orthorhombic HgCd3S2Se2 [Pmm2], +1.5% biaxial strain in the (100) plane by GGA-PBEsol -> volume 26.9 A^3/atom